Simulation summary

crystal, case, functional, remark, result
low-density amorphous structure of InGaZnO4 at 5.53 grams per cubic centimetre, "Ga atom (bonded to 4 O; 3.35 Å from the defect) at two interstitial H from a split H2 (charge 0; as one H on metal and a hydroxyl; the metals nearest to either H are Zn at 1.6 Å, Ga at 2.4 Å, Zn at 2.5 Å, Ga at 2.6 Å and Zn at 2.7 Å)", HSE06 on r2SCAN geometries, such values missed their lab check; a learned potential made the glass, quadrupole coupling C_Q of ⁷¹Ga -20.1 MHz
amorphous In-Ga-Zn oxide (In:Ga:Zn = 1:2:1), "Ga atom (bonded to 4 O; to 5 O without the defect; 2.51 Å from the defect) at an O vacancy holding one H (charge -1; as H on metal; the missing O was bonded to 2 In, 1 Ga and 1 Zn; nearest metals Zn at 1.9 Å, In at 2.3 Å, In at 2.3 Å, Ga at 2.5 Å and In at 3.4 Å)", HSE06 on r2SCAN geometries, "such values missed their lab check; a learned potential made the glass; it may ionize in a larger cell; metals trap two of the electrons, and in HSE06 such forms are almost never as stable as charge +1", quadrupole coupling C_Q of ⁷¹Ga 11.3 MHz
amorphous Ga-Zn oxide (Ga:Zn = 2:1), "Ga atom (bonded to 4 O; 2.24 Å from the defect) at interstitial H (charge -1; as H on metal; nearest metals Ga at 1.7 Å, Zn at 1.8 Å, Ga at 2.2 Å, Zn at 3.0 Å and Ga at 3.1 Å)", LAK on r2SCAN geometries, such values missed their lab check; a learned potential made the glass; usually not the lowest form at this charge, quadrupole coupling C_Q of ⁷¹Ga -14.2 MHz
a-In–Ga–Zn–O with cation ratio In:Ga:Zn = 2:3:1, "Ga atom (bonded to 4 O; 3.54 Å from the defect) at an O vacancy with one H 3.0 Å away (charge -1; as H on metal; the missing O was bonded to 2 Ga and 1 Zn; the metals nearest to the vacant site are Zn at 1.8 Å, In at 2.0 Å, In at 2.5 Å, Ga at 3.3 Å and Ga at 3.5 Å)", DFT (r2SCAN), "such values missed their lab check; a learned potential made the glass; metals trap two of the electrons, and in HSE06 such forms are almost never as stable as charge +1; includes a lasting rearrangement of the glass", quadrupole coupling C_Q of ⁷¹Ga 11.9 MHz; field-gradient asymmetry η 0.79
a-In–Ga–Zn–O with cation ratio In:Ga:Zn = 1:1:2, "Ga atom (bonded to 4 O; 3.26 Å from the defect) at an O vacancy holding one H (charge -1; as H on metal; the missing O was bonded to 1 Ga and 2 Zn; nearest metals Zn at 1.6 Å, Ga at 1.7 Å, Zn at 2.1 Å, Zn at 3.2 Å and Ga at 3.3 Å)", LAK on r2SCAN geometries, "such values missed their lab check; a learned potential made the glass; it may ionize in a larger cell; metals trap two of the electrons, and in HSE06 such forms are almost never as stable as charge +1; the sign means little, as η is near 1", quadrupole coupling C_Q of ⁷¹Ga 7.7 MHz
amorphous Ga2O3, "Ga atom (bonded to 4 O at 1.83 to 1.88 Å) (the higher in coupling of 2 such), defect-free, quenched sample 6", HSE06 on r2SCAN geometries, such values missed their lab check; a learned potential made the glass, quadrupole coupling C_Q of ⁷¹Ga 10.7 MHz
a-In–Ga–Zn–O with cation ratio In:Ga:Zn = 3:1:1, "Ga atom (bonded to 4 O at 1.81 to 1.89 Å), undefected host, quenched structure no. 5", DFT (r2SCAN), "such values missed their lab check; a learned potential made the glass; the sign means little, as η is near 1", quadrupole coupling C_Q of ⁷¹Ga 14.0 MHz; field-gradient asymmetry η 0.95
a-In–Ga–Zn–O with cation ratio In:Ga:Zn = 1:4:1, "Ga atom (bonded to 4 O; to 5 O without the defect; 2.45 Å from the defect) at an O vacancy holding two H (charge 0; as two H on metals; the missing O was bonded to 2 Ga and 1 Zn; nearest metals Ga at 1.8 Å, Ga at 2.4 Å, Zn at 2.6 Å, Ga at 3.0 Å and Ga at 3.6 Å)", LAK on r2SCAN geometries, such values missed their lab check; a learned potential made the glass; includes a lasting rearrangement of the glass, quadrupole coupling C_Q of ⁷¹Ga -25.1 MHz
amorphous In-Ga-Zn oxide (In:Ga:Zn = 1:3:2), "Ga atom (neighbours O at 1.85, 1.87, 1.92 and 1.97 Å; H at 1.75 Å; nearest metal Zn at 2.86 Å; 1.75 Å from the defect) at interstitial H (charge -1; as H on metal; nearest metals Ga at 1.8 Å, Zn at 1.8 Å, Zn at 2.8 Å, In at 2.9 Å and Ga at 3.1 Å)", LAK on r2SCAN geometries, such values missed their lab check; a learned potential made the glass; usually not the lowest form at this charge, quadrupole coupling C_Q of ⁷¹Ga 7.2 MHz; field-gradient asymmetry η 0.49
amorphous In-Ga-Zn oxide (In:Ga:Zn = 10:1:1), "Ga atom (with a share of the trapped electrons; neighbours O at 1.89, 1.89 and 1.94 Å; nearest metal In at 2.81 Å; 1.58 Å from the defect) at an O vacancy with one H 2.5 Å away (charge -1; as H on metal; the missing O was bonded to 3 In and 1 Ga; the metals nearest to the vacant site are Ga at 1.6 Å, In at 2.1 Å, In at 2.2 Å, In at 2.4 Å and In at 3.6 Å)", LAK on r2SCAN geometries, "such values missed their lab check; a learned potential made the glass; the structure isn't a minimum in HSE06; metals trap two of the electrons, and in HSE06 such forms are almost never as stable as charge +1; the sign means little, as η is near 1", quadrupole coupling C_Q of ⁷¹Ga -18.2 MHz; field-gradient asymmetry η 0.84
amorphous indium-gallium oxide (1:5 In:Ga), "Ga atom (bonded to 4 O; 3.62 Å from the defect) at interstitial H (charge -1; as a hydroxyl; nearest metals Ga at 2.3 Å, Ga at 2.8 Å, Ga at 2.8 Å, Ga at 2.8 Å and Ga at 3.2 Å)", LAK on r2SCAN geometries, "such values missed their lab check; a learned potential made the glass; the structure isn't a minimum in HSE06; metals trap two of the electrons, and in HSE06 such forms are almost never as stable as charge +1; the sign means little, as η is near 1", quadrupole coupling C_Q of ⁷¹Ga 26.2 MHz
amorphous gallium-zinc oxide (1:5 Ga:Zn), "Ga atom (bonded to 4 O; 3.31 Å from the defect) at interstitial H (charge -1; as H on metal; nearest metals Zn at 1.6 Å, Zn at 1.8 Å, Zn at 3.1 Å, Zn at 3.2 Å and Ga at 3.3 Å)", LAK on r2SCAN geometries, "such values missed their lab check; a learned potential made the glass; usually not the lowest form at this charge; the sign means little, as η is near 1", quadrupole coupling C_Q of ⁷¹Ga 18.8 MHz
amorphous gallium-zinc oxide (5:1 Ga:Zn), "Ga atom (bonded to 4 O; to 5 O without the defect; 2.97 Å from the defect) at interstitial H (charge -1; as a hydroxyl; nearest metals Ga at 2.4 Å, Zn at 2.5 Å, Zn at 2.5 Å, Ga at 2.6 Å and Ga at 2.7 Å)", DFT (r2SCAN), such values missed their lab check; a learned potential made the glass; metals trap two of the electrons; includes a lasting rearrangement of the glass, quadrupole coupling C_Q of ⁷¹Ga 29.2 MHz; field-gradient asymmetry η 0.39
amorphous indium-gallium oxide (1:2 In:Ga), "Ga atom (with a share of the trapped electrons; neighbours O at 1.84, 1.92 and 1.99 Å; nearest metal In at 2.58 Å; 4.33 Å from the defect) at interstitial H (charge -1; as a hydroxyl; nearest metals Ga at 2.4 Å, In at 2.7 Å, Ga at 2.8 Å, Ga at 3.1 Å and Ga at 3.2 Å)", DFT (r2SCAN), "such values missed their lab check; a learned potential made the glass; metals trap two of the electrons, and in HSE06 such forms are almost never as stable as charge +1; includes a lasting rearrangement of the glass; the sign means little, as η is near 1", quadrupole coupling C_Q of ⁷¹Ga 27.2 MHz; field-gradient asymmetry η 0.85
a-In–Ga–Zn–O with cation ratio In:Ga:Zn = 1:3:6, "Ga atom (bonded to 4 O; 3.96 Å from the defect) at an O vacancy with one H 4.2 Å away (charge -1; as H on metal; the missing O was bonded to 1 Ga and 3 Zn; the metals nearest to the vacant site are Zn at 1.4 Å, Zn at 1.4 Å, Zn at 1.6 Å, Zn at 3.4 Å and Zn at 3.4 Å)", DFT (r2SCAN), "such values missed their lab check; a learned potential made the glass; metals trap two of the electrons, and in HSE06 such forms are almost never as stable as charge +1", quadrupole coupling C_Q of ⁷¹Ga -21.0 MHz; field-gradient asymmetry η 0.39
amorphous gallium-zinc oxide (1:1 Ga:Zn), "Ga atom (bonded to 4 O; 3.73 Å from the defect) at an O vacancy holding two H (charge +2; as one H on metal and a hydroxyl; the missing O was bonded to 2 Ga and 1 Zn; nearest metals Ga at 1.8 Å, Zn at 2.2 Å, Ga at 2.9 Å, Zn at 3.1 Å and Ga at 3.2 Å)", DFT (r2SCAN), such values missed their lab check; a learned potential made the glass, quadrupole coupling C_Q of ⁷¹Ga -5.5 MHz; field-gradient asymmetry η 0.29
amorphous In-Ga oxide (In:Ga = 2:1), "Ga atom (bonded to 4 O; 2.69 Å from the defect) at interstitial H (charge +1; as a hydroxyl; nearest metals Ga at 2.4 Å, In at 2.6 Å, Ga at 2.7 Å, In at 2.7 Å and Ga at 2.8 Å)", LAK on r2SCAN geometries, such values missed their lab check; a learned potential made the glass, quadrupole coupling C_Q of ⁷¹Ga -14.1 MHz
amorphous indium-gallium oxide (1:1 In:Ga), "Ga atom (bonded to 5 O at 1.84 to 2.04 Å), undefected host, quenched structure no. 7", DFT (r2SCAN), such values missed their lab check; a learned potential made the glass, quadrupole coupling C_Q of ⁷¹Ga 7.4 MHz; field-gradient asymmetry η 0.11
a-In–Ga–Zn–O with cation ratio In:Ga:Zn = 3:2:1, "Ga atom (bonded to 4 O; 3.01 Å from the defect) at an O vacancy with one H 2.4 Å away (charge -1; as H on metal; the missing O was bonded to 1 In, 1 Ga and 2 Zn; the metals nearest to the vacant site are In at 1.7 Å, In at 1.9 Å, Ga at 2.5 Å, In at 2.5 Å and In at 3.4 Å)", HSE06 on r2SCAN geometries, "such values missed their lab check; a learned potential made the glass; it may ionize in a larger cell; metals trap two of the electrons, and in HSE06 such forms are almost never as stable as charge +1", quadrupole coupling C_Q of ⁷¹Ga 15.5 MHz
a-In–Ga–Zn–O with cation ratio In:Ga:Zn = 2:1:3, "Ga atom (bonded to 4 O; 3.54 Å from the defect) at an O vacancy with one H 3.7 Å away (charge +1; as H on metal; the missing O was bonded to 3 In and 2 Zn; the metals nearest to the vacant site are Zn at 2.2 Å, In at 2.2 Å, In at 2.3 Å, In at 2.5 Å and Zn at 2.5 Å)", HSE06 on r2SCAN geometries, such values missed their lab check; a learned potential made the glass, quadrupole coupling C_Q of ⁷¹Ga -19.4 MHz
a-In–Ga–Zn–O with cation ratio In:Ga:Zn = 1:1:4, "Ga atom (bonded to 4 O; 3.85 Å from the defect) at an O vacancy with one H 3.0 Å away (charge -1; as H on metal; the missing O was bonded to 1 In and 2 Zn; the metals nearest to the vacant site are In at 1.5 Å, Zn at 1.7 Å, Zn at 2.6 Å, Ga at 3.1 Å and Zn at 3.1 Å)", LAK on r2SCAN geometries, "such values missed their lab check; a learned potential made the glass; metals trap two of the electrons, and in HSE06 such forms are almost never as stable as charge +1", quadrupole coupling C_Q of ⁷¹Ga 11.8 MHz
amorphous In-Ga-Zn oxide (In:Ga:Zn = 2:1:2), "Ga atom (bonded to 6 O; to 5 O without the defect; 2.45 Å from the defect) at interstitial H (charge +1; as a hydroxyl; nearest metals Zn at 2.3 Å, Ga at 2.5 Å, Zn at 2.5 Å, In at 2.7 Å and Ga at 2.9 Å)", LAK on r2SCAN geometries, such values missed their lab check; a learned potential made the glass, quadrupole coupling C_Q of ⁷¹Ga -12.2 MHz
a-In–Ga–Zn–O with cation ratio In:Ga:Zn = 4:1:1, "Ga atom (neighbours O at 1.82, 1.86 and 1.86 Å; H at 1.65 Å; nearest metal In at 3.14 Å; 1.65 Å from the defect) at an O vacancy holding one H (charge +1; as H on metal; the missing O was bonded to 2 In, 1 Ga and 1 Zn; nearest metals Ga at 1.9 Å, In at 2.3 Å, Zn at 2.5 Å, In at 2.7 Å and In at 3.9 Å)", DFT (r2SCAN), such values missed their lab check; a learned potential made the glass, quadrupole coupling C_Q of ⁷¹Ga -11.3 MHz; field-gradient asymmetry η 0.65
amorphous gallium-zinc oxide (1:2 Ga:Zn), "Ga atom (bonded to 5 O; 3.73 Å from the defect) at interstitial H (charge -1; as H on metal; nearest metals Zn at 1.6 Å, Ga at 2.9 Å, Zn at 3.0 Å, Zn at 3.2 Å and Ga at 3.4 Å)", HSE06 on r2SCAN geometries, such values missed their lab check; a learned potential made the glass; usually not the lowest form at this charge, quadrupole coupling C_Q of ⁷¹Ga 20.9 MHz